{"compound": "Hf2Si2O5N2 with an amorphous structure", "system": "reaction Hf-N + H2 → Hf-H + H-N of one molecule with one Hf-N bond, at one 2.05 Å bond picked for a low transition state, with the attacked Hf bonded to 4 O and 1 N, and the leaving N to 1 Si and 2 Hf at angles of 99° and 122° to the bond, with the molecule beside it, before it reacts", "method": "r2SCAN+rVV10", "remark": "a learned potential made the glass", "Bader charge of the attacked Hf [e]": 2.60, "Bader charge of the leaving N [e]": -1.94, "Bader charge of the molecule's attacking H [e]": -0.09, "Bader charge of the transferred H [e]": 0.08}